Calculated properties

Task: estimate the DFT-r2SCAN result for Co segregant at the Σ3 (111)[1-10] STGB in bcc Nb (one solute per 0.76 nm² of boundary area) (remark: not checked against measurements; a lower structure of the clean boundary exists; the host has moments that may be an artifact).
Answer: surface segregation energy from a substitutional site in bulk Nb, solute at its most stable site on either fracture surface (negative if bound) -0.58 eV